Calculated properties

Task: estimate the HSE06-D3(BJ)//r2SCAN+rVV10 result for the etch step F(g) → F (on the site's own Si), with the surface's Si-Si parted (the first reaction of F• near the Si-Si dimer bond of (*Si)2(*SiF)SiF; biaxially strained by -2%) on (2×1) Si(100) with one fluorine atom chemisorbed on each atom of the surface dimers (1.14 nm² supercell) (remark: this method missed its lab check on barriers; a barrierless path may exist; another bond may react more easily; its electronic state is in doubt; semilocal DFT tends to lower or remove radicals' barriers; the etchant has already bound at the start; the saddle may be that of another motion).
Answer: energy barrier measured from the path's initial state 0.21 eV